DFT results

Crystal  Symmetry  Functional  Result
AgSrIO₆  P312  r²SCAN  absolute value of the spin moment μ_S at the Ag site (SOC included) 0.74 μ_B; absolute value of the spin moment μ_S at the O site (SOC included) 0.20 μ_B
CuI₃  P1̄  r²SCAN+rVV10  absolute value of the spin moment μ_S at the Cu site (SOC included) 0.20 μ_B